Calculated properties

scalar-relativistic r2SCAN run on isolated neutral S–Sr atom pair, lowest-energy state found, separate α and β spatial orbitals finished: net number of unpaired electrons at 1.8 Å = 0.00, net number of unpaired electrons at 2 Å = 0.00, net number of unpaired electrons at 2.2 Å = 0.00
transition-state theory on r2SCAN+rVV10 (no better than guessing on published processes) run on bare Mo(110) versus AlN(0001), with NH2 on three in four of the top Al atoms and NH3 on the rest, initial uptake of MoO2Cl2 after the inhibitor butanal (100 Pa; a full layer wherever it stays), precursor at 10 Pa (remark: this method missed its lab check on sticking probabilities; first steps on ideal surfaces, not a film's selectivity; the limits are for a further step that takes 1 s or no time; this approach missed its lab check on selectivity; uptake on AlN is rough; uptake on Mo(110) is rough) finished: lower limit of log_10[R_uptake(Mo(110))/R_uptake(AlN)] at 250 °C = -8.7, lower limit of log_10[R_uptake(Mo(110))/R_uptake(AlN)] at 400 °C = -6.5, lower limit of log_10[R_uptake(Mo(110))/R_uptake(AlN)] at 550 °C = -5.1, upper limit of log10 of the uptake rate on Mo(110) over that on AlN at 250 °C = -5.4, upper limit of log10 of the uptake rate on Mo(110) over that on AlN at 400 °C = -4.0, upper limit of log10 of the uptake rate on Mo(110) over that on AlN at 550 °C = -3.0